[PBE0-D3(BJ)] gaseous Zn(iPr-fmd)2, iPr-fmd: N,N'-diisopropylformamidinato: permanent electric dipole moment = 0.00 D, HOMO level = -5.64 eV, calculated HOMO-LUMO energy gap = 5.45 eV, zero-point vibrational energy (ZPVE) = 1133.2 kJ/mol, absolute entropy at 298 K (standard state) = 697 J/(mol K), harmonic wavenumber of the most intense infrared absorption = 1638 cm^-1
[ωB97X-D3(BJ)] gaseous doublet Ru(SiH3)F4 (remark: spin-contaminated; a species has a lower, rearranged form; a species is a high-lying doublet, not what would really form): magnitude of the dipole moment = 2.82 D